Computed values

- WZr₂Ge₆ (C222, no. 21): DFT-PBEsol lattice constant a 4.992 Å, lattice constant b 8.712 Å, lattice constant c 6.871 Å, density 8.915 g/cm³, mean distance to the nearest neighbour 2.669 Å, shortest distance from Ge to its first shell of neighbours 2.654 Å
- AlGaIn₂S₆ (Cm, no. 8): SevenNet-0 (machine-learned potential) formation energy -0.62 eV/atom
- Ru₂NbZrSi₂ (Pm, no. 6), uniaxially strained by +2% along [100], zero transverse strain: PET-MAD-S 1.6 (machine-learned potential) energy relative to the unstrained cell 5.987 meV/atom, uniaxial stress, positive in tension 6.215 GPa
- Nb₃W (P2/m, no. 10): DFT-PBEsol mean distance from the Nb site to its 8 nearest neighbours 2.802 Å